Computed values

(110) Pb2Se3Tl2 surface [C2/m], 4.1 Å thin film by PBEsol -> surface energy 0.29 J/m²
(100) AuCo2Zr2 surface [P4/mbm], 6.9 Å thin film by EAM (force field) -> surface energy 1.71 J/m²
(11-20) CdPb2Se4Sn surface [R3m], 6.3 Å thin film by PET-OMAD-S (machine-learned potential) -> surface energy 0.48 J/m²
Pt2ZnGe2 [P-3m1], (11-20) surface, 8.6 Å film by HISS (remark: doubtful: it includes the strain energy of another functional's geometry) -> surface energy 0.80 J/m²
(100) AuSn surface [Pnma], 8.7 Å thin film by PBEsol -> surface energy 0.79 J/m²
(10-11) Al2HfSc4 surface [R-3m], 8.2 Å thin film by SOGGA (remark: doubtful: it includes the strain energy of another functional's geometry) -> surface energy 1.69 J/m²
(100) CoIr2Mo surface [I4/mmm], 5.7 Å thin film by r2SCAN -> surface energy 3.27 J/m²
(110) CoFe2Pd3 surface [P4/mmm], 5.6 Å thin film by HSE06 (remark: doubtful: it includes the strain energy of another functional's geometry) -> surface energy 1.48 J/m²